Computed values

Compound & Symmetry & Method & Pd 4d electron count per atom (filled states) & Band center ε_4d − E_VBM of occupied Pd states [eV] & O 2p electron count per atom (filled states) & Band center ε_2p − E_VBM of occupied O states [eV] \\
\hline
potassium lanthanum palladium oxide (KLaPdO3) & C2/m & r2SCAN & 8.5 & -2.52 & 4.9 & -2.81 \\